Simulation summary

With HSE06@PBE, we obtain for rhombohedral AgLaO2 in #166 (in the unit cell of KLaO2) a theoretical minimum vertical band gap of 3.420 eV.
Calculations on delafossite CuRhO2 in #166 with GW (G0W0@PBE) yield a theoretical minimum vertical band gap of 1.886 eV.
Calculations on a 2D sheet of WSeTe with HSE yield a theoretical minimum vertical band gap of 2.007 eV.
Calculations on rhombohedral CaZn5O6 in #146 with HSE06@PBE yield a theoretical minimum vertical band gap of 2.946 eV.
With GGA-PBEsol, we obtain for La2ScTaO7 in Cmmm a theoretical minimum vertical band gap of 2.684 eV.
Calculations on kyanite (Al2SiO5) with HSE06@PBE yield a theoretical minimum vertical band gap of 7.718 eV. Experiment gives it a band gap of 9.4 eV (kyanite, 300 K, normal-incidence specular reflectance).
Calculations on tetragonal Sr2HfZrO6 in #123 with HSE03 yield a theoretical minimum vertical band gap of 5.117 eV.
Calculations on rhombohedral Ga3NO3 in #166 with GGA-PBE yield a theoretical minimum vertical band gap of 1.716 eV.